hexagonal BeO(10$\bar{1}$0)/tetragonal BaTiO$_{3}$(210); r2SCAN+rVV10 with HSE06 band edges; valence offset (film less substrate): -1.46 eV; conduction offset (film less substrate): 4.85 eV
Hf8N5 in P-4m2; DFT-r2SCAN; formation energy: -1.50 eV per atom
P213 CoSi(110) on F-43m CdSe(110); r2SCAN+rVV10 with HSE06 band edges (remark: this method failed a lab check: a barrier's change between two metals on one substrate); electron barrier: -0.340 eV; hole barrier: 1.73 eV
junction between Al$_{0.75}$Ga$_{0.25}$As$_{0.9375}$P$_{0.0625}$ and In$_{0.375}$Al$_{0.625}$As$_{0.125}$P$_{0.875}$, strained to GaAs (110); HSE06 + spin-orbit coupling; electron barrier from the first layer into the second: -0.124 eV; hole barrier from the first layer into the second: 0.281 eV; calculated first layer's gap: 1.97 eV; calculated second layer's gap: 2.13 eV
orthorhombic HfSi$_{2}$(010)/hexagonal V$_{2}$AlC(0001) interface, coincidence cell 2; r2SCAN+rVV10; work of separation: 5.16 J/m²; shortest distance across: 2.38 Å; contact potential: 0.521 eV
VN(100)–1L-InSe interface; r2SCAN+rVV10; unrelaxed work of separation: 0.423 J/m²; spacing: 3.11 Å; work function of the contact: 3.80 eV; change of vacuum level on adding the sheet: 0.356 eV
SrMg5Sn2 in Immm, (010) surface; DFT-r2SCAN; work function: 3.14 eV
P63mc AlN(0001)A on Imma Zn2SnO4(101) [spinel (111)]; r2SCAN+rVV10 with HSE06 band edges; valence offset (film less substrate): 1.36 eV; conduction offset (film less substrate): 4.19 eV
rhombohedral GaBO$_{3}$(10$\bar{1}$4)/cubic RbHgF$_{3}$(100); r2SCAN+rVV10 with HSE06 band edges; valence offset (film less substrate): -1.69 eV; conduction offset (film less substrate): 2.39 eV
TiN(001) on a CeO$_{2}$(111) (fluorite type) substrate; r2SCAN+rVV10 (remark: this method failed a lab check: a work of adhesion's change between two substrates); work of separation: 1.52 J/m²; work of adhesion (at most twice the metal's surface energy): 1.52 J/m²; contact angle: 98.4 degrees
Pmn21 WTe2(001) on Pnnm FeP2(010), fit 2; r2SCAN+rVV10 (remark: this method failed a lab check: work of separation); work of separation: 0.340 J/m²
rhombohedral PtCoO$_{2}$(0001)/orthorhombic MgB$_{4}$(100) interface; r2SCAN+rVV10 (remark: this method failed a lab check: work of separation); work of separation: 4.53 J/m²